Computed values

We ran DFT-r2SCAN on CsRe(H<sub>3</sub>PO<sub>4</sub>)(HPO<sub>4</sub>)<sub>2</sub> [P-1] and found that its net magnetization is 0.0 μ_B/atom.
We ran DFT-r2SCAN on the Tb-Ni-In compound Tb<sub>2</sub>Ni<sub>2</sub>In [P4/mbm] (remark: metallic, and in good metals electrons carry most of the heat) and found that its bulk-to-shear modulus ratio is 2.24, its longitudinal speed of sound is 3.90 km s⁻¹, its shear-wave speed c<sub>s</sub> is 2.07 km s⁻¹, its average sound velocity is 2.31 km s⁻¹, its characteristic Debye temperature Θ is 254 K and its minimum lattice thermal conductivity κ<sub>min</sub> is 0.61 W m⁻¹ K⁻¹.
When the Y-Sc-Zr compound Y<sub>2</sub>Sc<sub>6</sub>Zr [P6/mmm] is calculated with DFT-r2SCAN, the maximum integrated spin magnetization within an atomic sphere is 0.16 Bohr magnetons.
When the Mn-Fe-Ru-Ga compound MnFeRuGa [Cm] is calculated with DFT-r2SCAN, the elastic stiffness constant C<sub>44</sub> is 68.9 GPa, the elastic stiffness constant C<sub>55</sub> is 52.5 GPa, the elastic stiffness constant C<sub>66</sub> is 102 GPa, the elastic stiffness constant C<sub>15</sub> is 60.4 GPa, the elastic stiffness constant C<sub>25</sub> is -36.7 GPa and the elastic stiffness constant C<sub>35</sub> is -15.4 GPa.
We ran r²SCAN+rVV10 on NpB2O6 [C2] and found that its net magnetization is 0.0 μ_B/atom.
We ran DFT-r2SCAN on the Mg-Pd compound Mg<sub>2</sub>Pd<sub>3</sub> [C2/m] and found that its elastic stiffness constant C<sub>46</sub> is 4.2 GPa.
When Sc<sub>2</sub>PtSi<sub>2</sub> (scandium platinum silicide) [C2/m] is calculated with DFT-HSE06, the largest sphere-integrated Sc moment magnitude is 0.22 Bohr magnetons.
When CuSbOTe [Pbcm] is calculated with DFT-r2SCAN, the ω<sub>p</sub> is 0.33 eV, the Fermi-surface rms average of v<sub>F</sub> is 1.68 ×10⁵ m/s, the bulk resistivity × electron mean free path is 827 ×10⁻¹⁶ Ω m², the smallest principal plasma frequency is 0.29 eV, the ħω_p (max) is 0.38 eV and the resistivity–mean free path product along the best axis is 731 ×10⁻¹⁶ Ω m².